Simulation summary

When Y2PdSn3 (space group Cm) is calculated with AM05, the theoretical band gap is 0.0 eV. When MnAg3S4 (space group I-42m) is calculated with r2SCAN, the bulk modulus is 62 GPa. When CsKNa2Te2 (space group P-3m1) is calculated with TM, the theoretical band gap is 2.1 eV. When BaBi2S4 (space group R-3m) is calculated with r2SCAN+rVV10, the lowest optical phonon at the zone centre (negative if imaginary) is 26.87 cm⁻¹. When BaSc2As2 (space group I4/mmm) is calculated with PET-MAD-S 1.6 (machine-learned potential), the shear modulus (Hill average) is 20.75 GPa, the Young's modulus (Hill average) is 54.52 GPa, the elastic constant C11 is 94.81 GPa, the elastic constant C12 is 33.39 GPa, the elastic constant C13 is 27.16 GPa and the elastic constant C33 is 77.73 GPa. When Ba2MgCdZn2Se6 (space group C2/m) ((010) biaxial strain, ε = -1.6%) is calculated with r2SCAN, the longest distance from Zn to its first shell of neighbours is 2.518 Å and the strain normal to the (010) plane is 0.990 %. When BaAuO2 (space group C2/m) is calculated with r2SCAN, the energy of formation is -1.6 eV per atom. We ran r2SCAN on WVC2 (space group P-6) and found that its volume is 11 Å³ per atom. When Al3B3As4Sb2 (space group P3m1) ((0001) biaxial strain, ε = +0.75%) is calculated with SG4 (remark: without LO-TO splitting), the top optical phonon is 613 cm⁻¹. We ran LAK on cadmium tin phosphide (space group I-42d) (same cell size and shape as ZnSnP2) and found that its theoretical smallest direct gap is 1.962 eV. As measured, unstrained CdSnP2 (chalcopyrite, I-42d) has a band gap of 1.17 eV (298 K, direct). When YAgS2 (space group P2/m) is calculated with HSE06, the theoretical band gap is 2.8 eV. When CuNb2S6 (space group P-1) is calculated with HSE06, the density of states within about 0.4 eV of the Fermi level is 0.190 states/eV per atom. We ran SCAN0 on BaCuBiTe3 (space group P2_1/m) and found that its theoretical smallest direct gap is 2.043 eV. We ran r2SCAN+SOC on FrPbF3 (space group R3c) and found that its mean electron mass is 0.75 electron masses. We ran r2SCAN on SrNa6F8 (space group R-3) (same cell size and shape as SrAg6F8) and found that its mean distance to the nearest neighbour is 2.251 Å and its mean distance from the Na site to its 7 nearest neighbours is 2.597 Å. We ran TASK on Cd2Zn4SeTe5 (space group P3m1) and found that its mean electron mass is 0.18 electron masses. When copper indium telluride (space group I-42d) is calculated with PBEsol, the density is 6.078 g/cm³, the mean distance to the nearest neighbour is 2.620 Å, the lattice constant a is 6.183 Å, the lattice constant c is 12.39 Å and the mean distance from Te to its 4 nearest neighbours is 2.686 Å. As measured, CuInTe2 (I-42d) has a density of 6.02 g/cm³ (chalcopyrite) and a = 6.205, c = 12.363 Å (chalcopyrite). We ran r2SCAN on CaPr2S3 (space group P-3m1) and found that its volume is 24 Å³ per atom. We ran MACE-MPA-0 (machine-learned potential) on SrMg2Ag3 (space group P6/mmm) and found that its bulk modulus is 40 GPa. We ran LDA on Cu3Sn4 (space group C2/m) (+1.12% shear, axes [100] and [010]) and found that its density of states within about 0.2 eV of the Fermi level is 0.334 states/eV per atom, its energy relative to the unstrained cell is 0.289 meV/atom and its shear stress is 0.432 GPa. When Mg2HgZnTe2S2 (space group Fmm2) is calculated with r2SCAN, the volume is 27 Å³ per atom. When KAlS2 (space group I-42d) is calculated with PBEsol, the mean electron mass is 0.31 electron masses. When InGa3P2As2 (space group R3m) (+3.38% shear, axes [0001] and [1-100]) is calculated with PBEsol (remark: without LO-TO splitting), the top optical phonon is 356 cm⁻¹. When Rb2SeF4Br2 (space group I4/mmm) is calculated with SevenNet-l3i5 (machine-learned potential), the volume is 27 Å³ per atom. We ran HSE06 on HfTaGe (space group Ima2) and found that its theoretical band gap is 0.0 eV. When TlCdRhCl6 (space group P312) ((10-10) biaxial strain, ε = +0.5%) is calculated with r2SCAN, the lowest optical phonon at the zone centre (negative if imaginary) is 31.51 cm⁻¹. We ran PBEsol on HfIr2Zn (space group P4/mmm) and found that its volume is 15 Å³ per atom. We ran sX-LDA on La3YO (space group Pm-3m) (same cell size and shape as La3InO) and found that its theoretical band gap is 0.0 eV. When BaFeRhP2 (space group I-4m2) (+1% uniaxial strain along [001], other dimensions held) is calculated with HSE06, the theoretical band gap is 0.0 eV. When LiBiTe2 (space group R-3m) is calculated with LDA, the elastic constant C13 is 24.90 GPa, the elastic constant C33 is 53.96 GPa, the elastic constant C44 is 24.91 GPa, the Poisson's ratio (Hill average) is 0.252, the longitudinal speed of sound in a polycrystal is 3.101 km/s and the transverse speed of sound in a polycrystal is 1.786 km/s. We ran r2SCAN+D3(BJ)-ATM on Li2PdO3 (space group C2/m) and found that its energy of formation is -1.5 eV per atom. We ran LDA on Sb4Se4TeS (space group P2/m) and found that its shear modulus (Hill average) is 28.21 GPa, its Young's modulus (Hill average) is 70.15 GPa, its highest zone-centre vibration of the computed cell is 203.9 cm⁻¹, its energy of mixing from Sb2Se2Te and Sb2Se2S in the R-3m structure is 20.97 meV/atom and its Poisson's ratio (Hill average) is 0.243.